Calculated properties

Q: What does PBE give for Mg₇Ta (Fm3̄m)?
A: The atomic volume is 21.1 A^3/atom.